According to r2SCAN, 4H-SiC (P63mc) with a substitutional Sb concentration of 1.3×10²¹/cm³ (2.78% of C lattice sites) (ordered array of neutral impurities on hexagonal (h) sites, 4 nearest-neighbor Si, pure host's r2SCAN lattice, local symmetry 3m, spin-orbit coupling neglected) (remark: not checked against measurements; another form is close in energy, and other methods may prefer it; the valence band edge is ill-defined) has a calculated mean height above the valence band edge of the impurity band in the forbidden gap of 0.36 eV, a calculated onset of the in-gap impurity band (VBM set to zero) of -0.01 eV, a calculated E_top − E_VBM for the impurity band in the gap of 0.64 eV, an in-gap impurity band filling of 100 %, a Sb-projected weight of the in-gap impurity band of 32 % and a weight of the in-gap impurity band on the neighbors of Sb of 13 %.

According to LAK on r²SCAN geometries, GaAs (F-43m) at a substitutional C doping level of 3.4×10²⁰ cm⁻³ (Ga-site dopant fraction x = 1.56%) (neutral dopants in a periodic supercell, undoped r2SCAN lattice parameters, without SOC) (remark: not checked against measurements) has a calculated mean height above the valence band edge of the impurity band in the forbidden gap of 1.14 eV, a calculated onset of the in-gap impurity band (VBM set to zero) of 0.65 eV, a calculated E_top − E_VBM for the impurity band in the gap of 1.27 eV, an in-gap impurity band filling of 51 %, a C-projected weight of the in-gap impurity band of 18 % and a weight of the in-gap impurity band on the neighbors of C of 31 %.

According to r2SCAN, ZnO (P63mc) with Sn on 2.78% of the Zn sites (1.2×10²¹ cm⁻³) (periodic array of neutral dopants, at the undoped r2SCAN lattice, no spin-orbit coupling) (remark: not checked against measurements) has a calculated mean height above the valence band edge of the impurity band in the forbidden gap of 1.52 eV, a calculated onset of the in-gap impurity band (VBM set to zero) of 0.81 eV, a calculated E_top − E_VBM for the impurity band in the gap of 1.67 eV, an in-gap impurity band filling of 100 %, a Sn-projected weight of the in-gap impurity band of 21 % and a weight of the in-gap impurity band on the neighbors of Sn of 41 %.

At the r2SCAN level, Ge (Fd-3m) doped with 0.463 at.% substitutional N (2.0×10²⁰ cm⁻³) (neutral dopants in a periodic supercell, undoped r2SCAN lattice parameters, without SOC, CBM taken at L) (remark: not checked against measurements) shows a calculated mean height above the valence band edge of the impurity band in the forbidden gap of 0.23 eV, a calculated onset of the in-gap impurity band (VBM set to zero) of -0.03 eV, a calculated E_top − E_VBM for the impurity band in the gap of 0.31 eV, an in-gap impurity band filling of 50 %, a N-projected weight of the in-gap impurity band of 9 % and a weight of the in-gap impurity band on the neighbors of N of 24 %.

At the LAK on r²SCAN geometries level, β-Ga2O3 (C2/m) with substitutional Sb_Ga at a concentration of 3.2×10²¹ cm⁻³ (8.33% of Ga sites) (r2SCAN cell dimensions of the dopant-free crystal, periodic neutral dopants on 6-coordinate sites with O ligands, local point group m, spin-orbit effects excluded) (remark: not checked against measurements) shows a calculated mean height above the valence band edge of the impurity band in the forbidden gap of 2.43 eV, a calculated onset of the in-gap impurity band (VBM set to zero) of 1.81 eV, a calculated E_top − E_VBM for the impurity band in the gap of 2.62 eV, an in-gap impurity band filling of 100 %, a Sb-projected weight of the in-gap impurity band of 36 % and a weight of the in-gap impurity band on the neighbors of Sb of 53 %.

At the LAK on r²SCAN geometries level, SiGe (F-43m) with N on 1.56% of the Si sites (3.7×10²⁰ cm⁻³) (ordered alloy, periodic array of neutral dopants, at the undoped r2SCAN lattice, no spin-orbit coupling) (remark: not checked against measurements) shows a calculated mean height above the valence band edge of the impurity band in the forbidden gap of 0.62 eV, a calculated onset of the in-gap impurity band (VBM set to zero) of 0.15 eV, a calculated E_top − E_VBM for the impurity band in the gap of 0.77 eV, an in-gap impurity band filling of 50 %, a N-projected weight of the in-gap impurity band of 13 % and a weight of the in-gap impurity band on the neighbors of N of 38 %.

According to HSE06 on r²SCAN geometries, GaAs (space group F-43m) doped with O to 1.4×10²¹ cm⁻³ (6.25% substitution of As) (neutral dopants in a periodic supercell, undoped r2SCAN lattice parameters, without SOC) (remark: not checked against measurements; its carriers are neither clearly free nor bound) has a calculated mean height above the valence band edge of the impurity band in the forbidden gap of 1.28 eV, a calculated onset of the in-gap impurity band (VBM set to zero) of 0.18 eV, a calculated E_top − E_VBM for the impurity band in the gap of 1.45 eV, an in-gap impurity band filling of 50 %, an O-projected weight of the in-gap impurity band of 8 % and a weight of the in-gap impurity band on the neighbors of O of 38 %.

At the TASK on r²SCAN geometries level, SnO2 (P42/mnm) doped on the Sn site at an atomic ratio Ce/(Ce+Sn) of 4.17% (1.1×10²¹ cm⁻³) (neutral dopants in a periodic supercell, undoped r2SCAN lattice parameters, without SOC) (remark: not checked against measurements) shows a calculated mean height above the valence band edge of the impurity band in the forbidden gap of 2.67 eV, a calculated onset of the in-gap impurity band (VBM set to zero) of 2.67 eV, a calculated E_top − E_VBM for the impurity band in the gap of 2.67 eV, an in-gap impurity band filling of 0.0 %, a Ce-projected weight of the in-gap impurity band of 100 % and a weight of the in-gap impurity band on the neighbors of Ce of 0.0 %.

At the LAK on r²SCAN geometries level, β-Ga2O3:Sb (C2/m, [Sb] = 9.5×10²⁰ cm⁻³, on 2.5% of Ga sites) (r2SCAN cell dimensions of the dopant-free crystal, periodic neutral dopants on 6-coordinate sites with O ligands, local point group m, spin-orbit effects excluded) (remark: not checked against measurements) shows a calculated mean height above the valence band edge of the impurity band in the forbidden gap of 2.43 eV, a calculated onset of the in-gap impurity band (VBM set to zero) of 2.24 eV, a calculated E_top − E_VBM for the impurity band in the gap of 2.47 eV, an in-gap impurity band filling of 100 %, a Sb-projected weight of the in-gap impurity band of 35 % and a weight of the in-gap impurity band on the neighbors of Sb of 50 %.

At the r2SCAN level, InGaZnO4 (R3m) with Sb on 11.1% of the Zn sites (1.4×10²¹ cm⁻³) (crystal with Ga and Zn in separate layers, periodic array of neutral dopants, at the undoped r2SCAN lattice, no spin-orbit coupling) (remark: not checked against measurements) shows a calculated mean height above the valence band edge of the impurity band in the forbidden gap of 1.35 eV, a calculated onset of the in-gap impurity band (VBM set to zero) of 0.94 eV, a calculated E_top − E_VBM for the impurity band in the gap of 1.44 eV, an in-gap impurity band filling of 100 %, a Sb-projected weight of the in-gap impurity band of 29 % and a weight of the in-gap impurity band on the neighbors of Sb of 48 %.

According to r2SCAN, Sb-substituted InGaZnO4 (R3m, 25% of the Ga sublattice, 3.1×10²¹ cm⁻³) (Ga/Zn layer-ordered crystal, periodic neutral dopants, pristine r2SCAN cell, no SOC) (remark: not checked against measurements) has a calculated mean height above the valence band edge of the impurity band in the forbidden gap of 1.56 eV, a calculated onset of the in-gap impurity band (VBM set to zero) of 0.54 eV, a calculated E_top − E_VBM for the impurity band in the gap of 1.85 eV, an in-gap impurity band filling of 100 %, a Sb-projected weight of the in-gap impurity band of 30 % and a weight of the in-gap impurity band on the neighbors of Sb of 53 %.

According to TASK on r²SCAN geometries, R3m InGaZnO4 with Sb substituted for 6.25% of the In atoms (7.7×10²⁰ cm⁻³) (Ga/Zn layer-ordered crystal, periodic neutral dopants, pristine r2SCAN cell, no SOC) (remark: not checked against measurements) has a calculated mean height above the valence band edge of the impurity band in the forbidden gap of 1.76 eV, a calculated onset of the in-gap impurity band (VBM set to zero) of 1.61 eV, a calculated E_top − E_VBM for the impurity band in the gap of 1.79 eV, an in-gap impurity band filling of 100 %, a Sb-projected weight of the in-gap impurity band of 32 % and a weight of the in-gap impurity band on the neighbors of Sb of 54 %.

According to HSE06 on r²SCAN geometries, hexagonal SiC (4H, P6₃mc) containing 7.6×10²⁰ Te atoms/cm³ in place of 1.56% of the Si atoms (ordered array of neutral impurities on hexagonal (h) sites, 4 nearest-neighbor C, pure host's r2SCAN lattice, local symmetry 3m, spin-orbit coupling neglected) (remark: not checked against measurements; another form is close in energy, and other methods may prefer it) has a calculated mean height above the valence band edge of the impurity band in the forbidden gap of 2.04 eV, a calculated onset of the in-gap impurity band (VBM set to zero) of 1.77 eV, a calculated E_top − E_VBM for the impurity band in the gap of 2.12 eV, an in-gap impurity band filling of 100 %, a Te-projected weight of the in-gap impurity band of 34 % and a weight of the in-gap impurity band on the neighbors of Te of 33 %.

At the HSE06 on r²SCAN geometries level, 4H-SiC (P63mc) with a substitutional Sn concentration of 1.0×10²¹/cm³ (2.08% of C lattice sites) (ordered array of neutral impurities on hexagonal (h) sites, 4 nearest-neighbor Si, pure host's r2SCAN lattice, local symmetry 3m, spin-orbit coupling neglected) (remark: not checked against measurements; another form is close in energy, and other methods may prefer it; the valence band edge is ill-defined) shows a calculated mean height above the valence band edge of the impurity band in the forbidden gap of 0.66 eV, a calculated onset of the in-gap impurity band (VBM set to zero) of 0.52 eV, a calculated E_top − E_VBM for the impurity band in the gap of 0.81 eV, an in-gap impurity band filling of 100 %, a Sn-projected weight of the in-gap impurity band of 33 % and a weight of the in-gap impurity band on the neighbors of Sn of 20 %.

At the r2SCAN level, SiGe (space group F-43m) doped with N to 1.5×10²¹ cm⁻³ (6.25% substitution of Si) (ordered alloy, neutral dopants in a periodic supercell, undoped r2SCAN lattice parameters, without SOC) (remark: not checked against measurements) shows a calculated mean height above the valence band edge of the impurity band in the forbidden gap of 0.52 eV, a calculated onset of the in-gap impurity band (VBM set to zero) of -0.05 eV, a calculated E_top − E_VBM for the impurity band in the gap of 0.71 eV, an in-gap impurity band filling of 50 %, a N-projected weight of the in-gap impurity band of 13 % and a weight of the in-gap impurity band on the neighbors of N of 38 %.

According to TASK on r²SCAN geometries, β-Ga2O3 (C2/m) with Sb on 1.67% of the Ga sites (6.3×10²⁰ cm⁻³) (periodic array of neutral dopants, site beside 6 O, at the undoped r2SCAN lattice, site symmetry m, no spin-orbit coupling) (remark: not checked against measurements; another form is close in energy, and other methods may prefer it) has a calculated mean height above the valence band edge of the impurity band in the forbidden gap of 2.60 eV, a calculated onset of the in-gap impurity band (VBM set to zero) of 2.53 eV, a calculated E_top − E_VBM for the impurity band in the gap of 2.61 eV, an in-gap impurity band filling of 100 %, a Sb-projected weight of the in-gap impurity band of 36 % and a weight of the in-gap impurity band on the neighbors of Sb of 53 %.